alpha-Al2O3 (space group R-3c), Ge on Al's site next to Si on Al's site, charge -1, spin 1/2, about C3 symmetry, nucleus: O with 4 Al at 1.87 to 1.99 Å, 2.81 Å from the atom with the most spin, mean of 3 alike by PBEsol on HSE06 geometries (remark: this charge is never the stable one) => isotropic ¹⁷O hyperfine coupling a -60.6 MHz, axial ¹⁷O hyperfine coupling b (A∥ = a + 2b) -5.62 MHz, quadrupole coupling eQVzz/h of ¹⁷O 2.25 MHz, net spin on the atom (in its Voronoi cell) 0.054 electrons
GaAs (gallium(III) arsenide), nearest-neighbor v<sub>Ga</sub>–Sn<sub>Ga</sub> pair, spin-polarized, total moment 2 μB at charge state 0 and 1 μB at charge state -1 by DD-r2SCAN => transition level above valence band (0/-1) 0.33 eV, transition level below conduction band (0/-1) 1.01 eV